DFT results

crystal; space group; method; bulk modulus B [GPa]; observed
Ca2 O12 Sr1 Y6; P6̄; DFT (r2SCAN); 121; -
Ba8AgGa2; C2/m; r²SCAN+rVV10; 15; -
K2 Pd1 Te2; Immm; DFT (r2SCAN); 25; -
orthorhombic-I ZrO2; Pbca; r²SCAN+rVV10; 227; bulk modulus 220 GPa (high-pressure orthorhombic-I, powder, isothermal, zero-pressure value from 10-25 GPa data, derivative assumed 5, static compression)
Pd6 Pr1 Th1; P4/mmm; DFT (r2SCAN); 136; -
La2 Mn2 O3 Se2; I4/mmm; DFT (r2SCAN); 83; -
Ba1 Hf4 N6; Cmcm; r²SCAN+rVV10; 197; -
Cu1 O8 W2 Zn1; P1; DFT (r2SCAN); 124; -